DFT results

Task: estimate the r2SCAN + SOC + Boltzmann transport with a constant mean free path result for Y₂Ni₂In (P4/mbm) (r2SCAN-relaxed structure) (remark: the same calculation in r2SCAN missed its lab check; a component's sign depends on the scattering that is assumed).
Answer: ordinary R_H at 295 K (H ∥ a, low-field limit, negative if electron-like) 0.619 ×10⁻¹⁰ m³/C, normal Hall coefficient at 295 K in a weak magnetic field parallel to c (negative for n-type conduction) -2.61 ×10⁻¹⁰ m³/C and orientationally averaged weak-field ordinary Hall coefficient at 295 K -0.456 ×10⁻¹⁰ m³/C

Q: What does DFT (PBEsol) give for the Σ75 (7-51)[11-2] symmetric tilt grain boundary in diamond-cubic Si (remark: not checked against measurements)?
A: The work of separation into two free surfaces is 2.80 J m-2.

Q: What does r2SCAN meta-GGA give for fluorine substituting for oxygen in amorphous indium zinc oxide with In:Zn = 1:2 (on a host O site, original nearest neighbours Zn (1.95 Å), Zn (1.98 Å), In (2.17 Å) and In (2.28 Å)) (remark: a learned potential made the glass; not checked against measurements; one site in one model; in a larger cell the conduction band may take its electrons)?
A: The transition level ε(+/−) measured down from the CBM is -1.32 eV.

Task: estimate the r2SCAN-D4//ωB97X-D3(BJ) result for the reaction RuH₂F₂(g) + e⁻ → RuH₂F(g) + F⁻(g) (remark: not checked against measurements; a species has a lower, rearranged form).
Answer: 0 K thermochemical threshold energy 1.82 eV

Task: estimate the HSE06 on r2SCAN+rVV10 geometries result for a Pca2_1 Hf₀.₅Zr₀.₅O₂ (011) slab in vacuum (4 cation layers) (P ∥ c, alternating Hf/Zr planes, 3 H₂O(ads) per face and 1 H⁺ moved (P+ face → P− face) per 37 Å²) (remark: not checked against measurements; sensitive to the arrangement of H; the k-mesh can miss a band edge).
Answer: ionization energy at the positive polar face 7.53 eV, E_vac − E_VBM at the negative polar surface 6.61 eV, electron affinity of the positive polar surface 1.99 eV, E_vac − E_CBM at the negative polar face 1.07 eV and calculated energy band gap (counting any surface states) 5.5 eV

Task: estimate the rev-vdW-DF2 result for O2 adsorbed on Mo/Si-terminated tetragonal MoSi2(110) (remark: some starts fell apart, so it may be short-lived).
Answer: d(O_ads–Si_surf), shortest 1.76 Å, d(O_ads–Mo_surf), shortest 1.98 Å and intra-adsorbate O–O bond length 1.45 Å

Q: What does r2SCAN+rVV10 give for the reaction Si-H + HF → Si-F + H2 of one molecule with one Si-H bond in amorphous Si₅₂N₅₆H₁₆ (a model of Si-rich SiN:H at 13 at.% H concentration) (at one 1.49 Å bond picked for a low product, with the attacked Si bonded to 1 H and 3 N, and the leaving H to 1 Si, before the molecule comes) (remark: the glass is a bond-switching model)?
A: The atoms-in-molecules (AIM) charge on the Si undergoing attack is 2.99 e and the net Bader charge on the departing H is -0.68 e.

Task: estimate the rev-vdW-DF2 result for Rh(MeCp) adsorbed on Rh(111) (remark: this method missed its lab check).
Answer: formation energy E_f with respect to solid rhodium and gaseous CH₄ and H₂ 5.42 eV